DFT results

We ran r2SCAN on r2SCAN+rVV10 geometries on Hf_Al substitutional defect at the 180° DW on (10-10) in wz-AlN (IDB* in the zigzag orientation, -2% equibiaxial strain transverse to the polarization, +1 charge state, 92 Å² of boundary per defect) (remark: not checked against measurements; uncorrected for its images' field, which can attract the wall) and found that its defect–domain-wall binding energy (positive = attractive) is 0.013 eV and its absolute domain-to-domain energy difference of the defect is 0.000 eV.
When BBB(a) → B2(a) + B(a) on the Si-terminated (111) face of TiSi2, Strukturbericht C54 is calculated with r2SCAN+rVV10//rev-vdW-DF2 (remark: not checked against measurements; the surface itself rearranges), the reaction energy E_rxn, non-interacting separate adsorbates is -0.23 eV.
When a copper substitutional (Cu_{Si}) in diamond cubic silicon (spin-polarized, total moment 0 μB at charge state -1 and 1 μB at charge state -2) is calculated with HSE06 hybrid DFT (remark: the spin is unsure), the (2-/-) double acceptor level above the valence band is 0.96 eV and the (2-/-) double acceptor level below the conduction band is 0.18 eV. As measured, Si (Fd-3m) has a defect level below the conduction band of 0.16 eV (for Cu, double acceptor, substitutional).
We ran LAK on r2SCAN geometries on an O atom (bonded to 2 In, 1 Ga and 1 Zn; 3.03 Å from the defect) at an O vacancy holding two H (charge +2; as one H on metal and a hydroxyl; the missing O was bonded to 2 In and 1 Ga; nearest metals Ga at 1.9 Å, In at 2.0 Å, In at 2.3 Å, Ga at 3.3 Å and Zn at 3.6 Å) in a-InGaZnO4 model prepared by cooling at 3 K/ps (remark: such values missed their lab check; a learned potential made the glass; the sign means little, as η is near 1) and found that its ¹⁷O C_Q is -2.39 MHz.
We ran r2SCAN meta-GGA on a near-interface Si dangling bond with three C neighbours in SiO2 on the polar 4H-SiC surfaces (0.8 Å into the 4H-SiC from interface 1, the Si face, (0001), of 4H-SiC against SiO2, total charge 0, reaction: Si-H + HF → Si-F + H2) (remark: one path at one site in one model; only H's modes are counted; not checked against measurements) and found that its zero-point vibrational energy (ZPVE) correction to the forward barrier height, with H is -0.147 eV, its zero-point energy correction to the forward activation energy, with deuterium is -0.104 eV, its ΔE_ZPE,rev (H) is 0.036 eV, its zero-point energy correction to the reverse barrier for deuterium is 0.025 eV, its ZPE(final state) − ZPE(initial state), H isotope is -0.182 eV and its ΔZPE of reaction for D is -0.129 eV.
We ran r2SCAN+rVV10 on CF3COOH adsorbed on amorphous Si2N2O with 1.7 NH2, 3.4 OH and 3.4 NH per nm² (coverage 0.85 per nm², intact) (remark: not checked against measurements; one small patch, and a learned potential made the glass; the surface is metastable, as it has a lower form; at best metastable, as a reacted form is lower in r2SCAN+rVV10) and found that its ΔE_ads (negative means binding) is -1.06 eV.
We ran r2SCAN+rVV10//rev-vdW-DF2 on the cyclo[CCCHCHCH](a) → CHCHCHCC(a) step on a NiSi(111) slab with mixed Ni–Si termination (remark: the same calculation in rev-vdW-DF2 missed its lab check; the surface itself rearranges) and found that its transition-state energy relative to the adsorbed reactant is 2.22 eV.
When bond cleavage in CHCHCHCHCH* yielding CHCHCHCH* and CH* on a hexagonal MoSi2(10-11) surface terminated by Si atoms is calculated with harmonic transition-state theory on rev-vdW-DF2 (remark: this method missed its lab check on barriers), the log₁₀ of the forward rate constant kf (s⁻¹) at 200 °C is 1.7, the log₁₀ of the forward rate constant kf (s⁻¹) at 300 °C is 3.6, the log₁₀ of the forward rate constant kf (s⁻¹) at 400 °C is 5.0 and the log10 of the reverse rate coefficient in s⁻¹ per surface site at 300 °C, for unit coverages of the reacting species is 2.9.
We ran r2SCAN meta-GGA on shear displacement of 1/2[1-10] across the (111) slip plane in titanium monocarbide (space group Fm-3m, no. 225) and found that its modulus of the Burgers vector for this slip is 3.060 Å.
We ran PBEsol + Boltzmann transport with electron-phonon scattering on CsCl-type osmium monosilicide (remark: the same calculation in r2SCAN missed its lab check on Hall coefficients for a constant mean free path) and found that its low-field Hall coefficient R0 at T = 295 K is 1.94 ×10⁻¹⁰ m³/C and its lattice-scattering-limited Hall mobility at 295 K is 46 cm²/(V s).
When the gas-phase dissociation SiH3(iPr)⁺ → SiH3⁺ + iPr is calculated with ωB97M-V//ωB97X-D3(BJ) (remark: not checked against measurements), the reaction energy for dissociation at 0 K is 2.16 eV.
We ran r2SCAN+rVV10 on the etch step HF(g) → F (on 1 Zr) + H (on 1 N) (HF splitting its H-F bond, starting over Zr and N) on ZrN (100) surface, no adsorbates (1.36 nm² slab cell) (remark: not checked against measurements; its electronic state is in doubt) and found that its reaction energy from the separated reactants to the product is -1.76 eV.